compound  theory  remark  thermochemical threshold E_th(0 K) [eV]
the gas-phase dissociative ionization e⁻ + SnF2Br2 → SnFBr2 + F⁺ + 2 e⁻  PBE0-D3(BJ)//ωB97X-D3(BJ)  not checked against measurements  21.81
the gas-phase dissociative ionization e⁻ + ZrCpH → ZrH⁺ + Cp + 2 e⁻  r2SCAN-D4//ωB97X-D3(BJ)  not checked against measurements  11.26
gas-phase dissociative electron attachment e⁻ + AlCl3(NMe3) → AlCl3⁻ + NMe3  B2GP-PLYP-D3(BJ)//ωB97X-D3(BJ)  not checked against measurements  0.61
gas-phase dissociative ionization e⁻ + MoMe3 → MoMe2⁺ + CH3 + 2 e⁻  B2GP-PLYP-D3(BJ)//ωB97X-D3(BJ)  not checked against measurements  9.86
reaction La(SiH3)Cl2(g) + e⁻ → LaCl2⁺(g) + SiH3⁻(g) + e⁻  PBE0-D3(BJ)//ωB97X-D3(BJ)  not checked against measurements  6.94
gas-phase dissociative ionization e⁻ + HfI(NMe2)2 → Hf(NMe2)2⁺ + I + 2 e⁻  B2GP-PLYP-D3(BJ)//ωB97X-D3(BJ)  not checked against measurements  9.55
gas-phase dissociative ionization e⁻ + SH(NEtMe) → S(NEtMe) + H⁺ + 2 e⁻  r2SCAN-D4//ωB97X-D3(BJ)  not checked against measurements  16.37
the gas-phase dissociative ionization e⁻ + GeH(NMe2)2 → Ge(NMe2)2 + H⁺ + 2 e⁻  ωB97M-V//ωB97X-D3(BJ)  not checked against measurements  14.72